DFT results

According to PET-OMat-S (machine-learned potential), a substitutional bromine impurity at the tellurium site in InAgSeTe (space group R3m) (1-in-7 replacement) has a ΔE_sub of -0.7 eV.
According to r2SCAN+rVV10, a substitutional ruthenium impurity at the yttrium site (17-fold site) in YSi3 (space group I4/mmm) (1-in-8 replacement) (remark: doubtful) has a ΔE_sub of 2.5 eV.
According to HSE, a substitutional gold impurity at the palladium site in Pd2HfMg (space group P63/mmc) (1-in-16 replacement) has a ΔE_sub of 0.5 eV.
At the optB88-vdW level, a substitutional arsenic impurity at the tellurium site in CdPb2SeTe2 (space group P-3m1) (1-in-8 replacement) (remark: doubtful: it includes the strain energy of another functional's geometry) shows a ΔE_sub of 1.4 eV.